First-principles data

At the r²SCAN level, Cd4ZnSSe4 (space group R3m) shows a cell volume per atom of 26.9 Å3/atom. According to GGA-PBEsol, RhCu5 (space group R32) has a cell volume per atom of 11.8 Å3/atom.